HSE06 predicts that V4Ni in C2/m, No. 12 (ε_biax = +1.5% in the (001) plane) has a volume of 12.6 Å³ per atom.

PET-OMat-S (machine-learned potential) predicts that Ti5TaAu2 in P-4m2, No. 115 (remark: without LO-TO splitting) has a highest zone-center phonon frequency of 318 cm⁻¹.

PET-OMAD-S+D3(BJ) (machine-learned potential) gives Hf2TiSe3S3 in P1, No. 1 (at p = 3 GPa) (remark: without LO-TO splitting) a highest zone-center phonon frequency of 342 cm⁻¹.

LDA predicts that Co2PdSn4 in R-3m, No. 166 has a density of states within about 0.2 eV of the Fermi level of 0.561 states/eV per atom.

r²SCAN predicts that Cs2TiCl4Br2 in C2/m, No. 12 (fixed Cs2HfCl4Br2 cell) has a lowest optical phonon at the zone centre (negative if imaginary) of 32.66 cm⁻¹, a mean electronic relative permittivity of 3.194 and a long-wavelength refractive index (mean over directions) of 1.787.

evGW0@PBEsol gives Cs2NaLiZn2Se4 in C222 a computed band gap of 3.08 eV.

AM05 gives Zr2TiAu in P4/mmm, No. 123 a density of states within about 0.2 eV of the Fermi level of 0.880 states/eV per atom and a mean Fermi velocity of 2.593 10⁵ m/s.

HSE06 gives Ba4Pt in Pm-3m (remark: without LO-TO splitting) a highest zone-center phonon frequency of 88 cm⁻¹.